Relaxed structures from a DFT study of Hf(NH2)I3 adsorbed on Hf/N-terminated HfN(100)

They can include metastable forms and reference structures, such as a clean host or a free molecule. Learned potentials proposed many of the starting structures, and made any amorphous part.

A slab (H2Hf41I3N41), relaxed in rev-vdW-DF2 with the first 40 atoms held:
87
Lattice="10.1277 0 0 0 10.1277 0 0 0 22.5" pbc="T T F"
N 0.01 0 6
Hf 5.074 0 6
N 3.048 1.013 6
Hf 8.112 1.013 6
Hf 1.023 2.026 6
N 6.087 2.026 6
Hf 4.061 3.038 6
N 9.125 3.038 6
N 2.035 4.051 6
Hf 7.099 4.051 6
Hf 0.01 5.064 6
N 5.074 5.064 6
Hf 3.048 6.077 6
N 8.112 6.077 6
N 1.023 7.089 6
Hf 6.087 7.089 6
N 4.061 8.102 6
Hf 9.125 8.102 6
Hf 2.035 9.115 6
N 7.099 9.115 6
Hf 0.01 0 8.265
N 5.074 0 8.265
Hf 3.048 1.013 8.265
N 8.112 1.013 8.265
N 1.023 2.026 8.265
Hf 6.087 2.026 8.265
N 4.061 3.038 8.265
Hf 9.125 3.038 8.265
Hf 2.035 4.051 8.265
N 7.099 4.051 8.265
N 0.01 5.064 8.265
Hf 5.074 5.064 8.265
N 3.048 6.077 8.265
Hf 8.112 6.077 8.265
Hf 1.023 7.089 8.265
N 6.087 7.089 8.265
Hf 4.061 8.102 8.265
N 9.125 8.102 8.265
N 2.035 9.115 8.265
Hf 7.099 9.115 8.265
Hf 5.107 0.013 10.524
Hf 0.991 2.018 10.523
Hf 4.076 3.026 10.515
Hf 7.105 4.013 10.523
Hf 0.001 5.05 10.512
Hf 3.051 6.077 10.518
Hf 6.099 7.102 10.513
Hf 9.117 8.134 10.522
Hf 2.022 9.127 10.513
N 0.007 0.003 10.57
N 3.049 1.013 10.569
N 6.08 2.025 10.557
N 9.122 3.036 10.568
N 2.036 4.045 10.563
N 5.083 5.062 10.558
N 8.113 6.074 10.571
N 1.017 7.09 10.565
N 4.061 8.111 10.562
N 7.104 9.116 10.568
Hf 8.111 1.013 10.675
Hf 3.04 1.01 12.702
Hf 2.045 4.062 12.699
Hf 5.062 5.073 12.691
Hf 8.115 6.071 12.706
Hf 1.035 7.087 12.702
Hf 4.063 8.093 12.7
N 1.061 2.039 12.785
N 4.043 3.044 12.81
Hf 9.153 3.073 12.828
N 7.083 4.078 12.789
N 0.029 5.096 12.776
N 3.05 6.079 12.85
N 6.079 7.053 12.776
N 9.141 8.063 12.784
N 2.075 9.1 12.77
Hf 7.086 9.071 12.828
Hf 0.043 10.11 12.84
N 5.042 10.121 12.792
N 8.106 1.015 12.896
Hf 6.061 2.038 12.867
Hf 8.107 1.018 15.025
N 6.145 1.991 15.134
H 5.389 1.445 15.561
H 6.127 2.922 15.564
I 9.219 3.55 15.786
I 6.767 8.726 15.786
I 0.501 9.896 15.78

A slab (H2Hf41I3N41), relaxed in rev-vdW-DF2 with the first 40 atoms held:
87
Lattice="10.1277 0 0 0 10.1277 0 0 0 22.5" pbc="T T F"
N 0.01 0 6
Hf 5.074 0 6
N 3.048 1.013 6
Hf 8.112 1.013 6
Hf 1.023 2.026 6
N 6.087 2.026 6
Hf 4.061 3.038 6
N 9.125 3.038 6
N 2.035 4.051 6
Hf 7.099 4.051 6
Hf 0.01 5.064 6
N 5.074 5.064 6
Hf 3.048 6.077 6
N 8.112 6.077 6
N 1.023 7.089 6
Hf 6.087 7.089 6
N 4.061 8.102 6
Hf 9.125 8.102 6
Hf 2.035 9.115 6
N 7.099 9.115 6
Hf 0.01 0 8.265
N 5.074 0 8.265
Hf 3.048 1.013 8.265
N 8.112 1.013 8.265
N 1.023 2.026 8.265
Hf 6.087 2.026 8.265
N 4.061 3.038 8.265
Hf 9.125 3.038 8.265
Hf 2.035 4.051 8.265
N 7.099 4.051 8.265
N 0.01 5.064 8.265
Hf 5.074 5.064 8.265
N 3.048 6.077 8.265
Hf 8.112 6.077 8.265
Hf 1.023 7.089 8.265
N 6.087 7.089 8.265
Hf 4.061 8.102 8.265
N 9.125 8.102 8.265
N 2.035 9.115 8.265
Hf 7.099 9.115 8.265
Hf 8.109 1.004 10.538
Hf 1.015 2.032 10.53
Hf 4.071 3.045 10.532
Hf 7.105 4.055 10.52
Hf 0.002 5.069 10.519
Hf 3.047 6.077 10.531
N 8.111 6.079 10.512
Hf 6.101 7.088 10.525
Hf 9.109 8.096 10.524
Hf 2.03 9.109 10.526
Hf 5.09 10.117 10.535
N 0.007 0.002 10.566
N 3.052 1.012 10.566
N 6.091 2.023 10.57
N 9.124 3.035 10.588
N 2.037 4.055 10.567
N 5.077 5.066 10.588
N 1.018 7.089 10.585
N 4.06 8.099 10.567
N 7.1 9.112 10.59
Hf 0.021 0.006 12.715
Hf 3.049 1.016 12.709
Hf 6.091 2.022 12.722
Hf 2.041 4.053 12.719
Hf 8.121 6.045 12.748
Hf 4.046 8.093 12.717
N 8.111 1.002 12.843
N 1.033 2.029 12.844
N 4.068 3.032 12.846
Hf 9.125 3.059 12.814
N 7.087 4.026 12.772
N 0.034 5.054 12.774
Hf 5.092 5.075 12.808
N 3.04 6.079 12.817
Hf 0.997 7.09 12.806
N 6.057 7.108 12.751
N 9.135 8.135 12.752
N 2.036 9.126 12.823
Hf 7.112 9.07 12.886
N 5.076 10.118 12.855
N 7.257 8.671 15.21
Hf 7.93 6.619 15.598
H 6.341 8.849 15.645
H 7.891 9.364 15.632
I 8.863 3.725 15.86
I 5.193 5.702 15.884
I 0.561 7.463 15.887
